DFT results

PBEsol gives GeTi2O6 (space group C222) (remark: doubtful) a mean electron effective mass of 1.61 m_e.